First-principles data

gaseous SiF(NH3), name: amminefluorosilicon
functional: binary-encounter-Bethe (BEB) theory on G0W0 levels//ωB97X-D3(BJ)
remark: not checked against measurements
position of the maximum in the electron ionisation cross-section: 68 eV

gaseous GaMe2(SH), name: dimethyl(sulfanyl)gallium
functional: binary-encounter-Bethe (BEB) theory on G0W0 levels//ωB97X-D3(BJ)
remark: not checked against measurements
position of the maximum in the electron ionisation cross-section: 68 eV